Calculated properties

r2SCAN+rVV10 predicts that a 5-atom Nb cluster on monolayer MoSe2 (lowest form found, unreacted with the surface) (remark: this method missed its lab check; rests on an intact structure that is metastable against reacting with the surface) has an E_frag (3 + 2 atoms, fragments adsorbed) of 4.27 eV.